Computed values

Pb7SbS8 (space group Cm), far pair by SevenNet-0 (machine-learned potential) => interaction energy of the pair (negative for attraction) 0.054 eV
CdClMgO₅Zn₄ (space group P1, #1), close dopant pair by GGA-PBEsol (remark: doubtful) => interaction energy of the pair (negative for attraction) 0.661 eV
AlPb₅S₂Se₂Te₂ (space group Cm, #8), close dopant pair by MACE-MPA-0 (machine-learned potential) => interaction energy of the pair (negative for attraction) 0.114 eV
Al₉N₁₆S₂Sc₉ (space group Cm, #8), intermediate pair by MACE-MPA-0 (machine-learned potential) => interaction energy of the pair (negative for attraction) -1.303 eV
C₂PSi₅ (space group Cm, #8), far configuration by PET-OMAD-S (machine-learned potential) => interaction energy of the pair (negative for attraction) -1.264 eV
As₅In₆PbSr₃ (space group P31m, #157), close dopant pair by SCAN (remark: doubtful: it includes the strain energy of another functional's geometry) => interaction energy of the pair (negative for attraction) -0.061 eV
AlSn₇Te₈ (space group I4/mmm, #139), far configuration by rSCAN (remark: doubtful: it includes the strain energy of another functional's geometry) => interaction energy of the pair (negative for attraction) 0.546 eV
AsSn₃Te₇Zr (space group R3̄m, #166), intermediate pair by GGA-PBEsol (remark: doubtful) => interaction energy of the pair (negative for attraction) -0.097 eV
As₂Hf₁₂S₁₉Se₃ (space group P1, #1), far configuration by PBE+D3(BJ) => interaction energy of the pair (negative for attraction) -0.146 eV
BrCl₇Li₂MnNa₄ (space group Pmm2, #25), close dopant pair by r²SCAN (remark: doubtful: it includes the strain energy of another functional's geometry) => interaction energy of the pair (negative for attraction) 0.018 eV
Ge3Si3SeN7 (space group P1), middle pair by RPBE (remark: doubtful: it includes the strain energy of another functional's geometry) => interaction energy of the pair (negative for attraction) -2.932 eV
Mg9Te8S (space group R3m), far pair by PBEsol+D3 (remark: doubtful: it includes the strain energy of another functional's geometry) => interaction energy of the pair (negative for attraction) -0.094 eV